{"compound": "ScNi2Sb", "space_group": "P63/mmc", "method": "GGA-PBEsol", "enthalpy of formation [eV/atom]": -0.6}
{"compound": "ordered Mg₀.₂₅Cd₀.₇₅O", "space_group": "Cmmm", "method": "r2SCAN meta-GGA", "enthalpy of formation [eV/atom]": -1.6}
{"compound": "ZnV₄C₂S", "space_group": "P-6m2", "method": "GGA-PBEsol", "enthalpy of formation [eV/atom]": -0.6}
{"compound": "monoclinic BiBa₂SbO₆", "method": "BEEF-vdW", "remark": "doubtful: it includes the strain energy of another functional's geometry", "enthalpy of formation [eV/atom]": -2.1}
{"compound": "LiRb₂As", "space_group": "Cmcm", "method": "r2SCAN meta-GGA", "remark": "doubtful: it includes the strain energy of another functional's geometry", "enthalpy of formation [eV/atom]": -0.6}
{"compound": "BiSrF₅", "space_group": "C2/c", "method": "GGA-PBEsol", "enthalpy of formation [eV/atom]": -3.1}
{"compound": "Al₂CuAgTe₄", "space_group": "I-42m", "method": "MACE-MPA-0 (machine-learned potential)", "enthalpy of formation [eV/atom]": -0.4}
{"compound": "SnGaPb₇", "space_group": "P312", "method": "vdW-DF-cx", "remark": "doubtful: it includes the strain energy of another functional's geometry", "enthalpy of formation [eV/atom]": 0.0}
{"compound": "NiAsO₄", "space_group": "I4₁md", "method": "DFT-LDA", "remark": "doubtful: it includes the strain energy of another functional's geometry", "enthalpy of formation [eV/atom]": -1.3}
{"compound": "In₁₆Au₂Ag₃Ni₃", "space_group": "I222", "method": "GGA-PBEsol", "enthalpy of formation [eV/atom]": -0.1}
{"compound": "YSc4", "space_group": "I4/m", "method": "HSE06 hybrid DFT", "remark": "doubtful: it includes the strain energy of another functional's geometry", "enthalpy of formation [eV/atom]": 0.1}
{"compound": "TaTe₃", "space_group": "P2₁/m", "system": "2D sheet, 1 layer", "method": "PET-MAD-S 1.6+D3(BJ) (machine-learned potential)", "enthalpy of formation [eV/atom]": -0.3}
{"compound": "Sn₂In₃RhSr₃", "space_group": "P-62m", "method": "TM", "remark": "doubtful: it includes the strain energy of another functional's geometry", "enthalpy of formation [eV/atom]": -0.5}
{"compound": "Ni₂PtRh₅", "space_group": "Cm", "method": "HSE06 hybrid DFT", "remark": "doubtful: it includes the strain energy of another functional's geometry", "enthalpy of formation [eV/atom]": -0.1}
{"compound": "ordered HfS₁.₅Te₀.₅", "space_group": "C2/m", "system": "2D sheet, 1 layer", "method": "r2SCAN meta-GGA", "remark": "doubtful: it includes the strain energy of another functional's geometry", "enthalpy of formation [eV/atom]": -1.6}
{"compound": "In₃Mn₂", "space_group": "P4/m", "method": "AM05", "remark": "not the ground state; doubtful: it includes the strain energy of another functional's geometry", "enthalpy of formation [eV/atom]": 0.4}
{"compound": "La₂Sb₄O₈BrCl", "space_group": "I4/mmm", "method": "GGA-PBEsol", "enthalpy of formation [eV/atom]": -2.1}
{"compound": "Li-aegirine (FeLiSi₂O₆)", "space_group": "C2/c", "method": "GGA-PBEsol", "remark": "not the ground state", "enthalpy of formation [eV/atom]": -2.3}
{"compound": "NaCu3ZrTe2S2", "space_group": "Cmm2", "method": "SevenNet-l3i5 (machine-learned potential)", "enthalpy of formation [eV/atom]": -0.6}
{"compound": "In₂Hf₄BN", "space_group": "P-3m1", "method": "optB88-vdW", "remark": "doubtful: it includes the strain energy of another functional's geometry", "enthalpy of formation [eV/atom]": -0.8}
{"compound": "MnCo2Al3", "space_group": "P4/mmm", "method": "r2SCAN meta-GGA", "remark": "doubtful", "enthalpy of formation [eV/atom]": -0.5}
{"compound": "ordered Sc₀.₇₅Al₀.₂₅N", "space_group": "P-43m", "method": "RPA@r2SCAN", "enthalpy of formation [eV/atom]": -1.6}
{"compound": "Heusler MnRu2Ga", "space_group": "Fm-3m", "method": "GGA-PBEsol", "remark": "not the ground state", "enthalpy of formation [eV/atom]": -0.2}
{"compound": "CuAsSe", "space_group": "Pnma", "method": "HSE06 hybrid DFT", "remark": "doubtful: it includes the strain energy of another functional's geometry", "enthalpy of formation [eV/atom]": -0.2}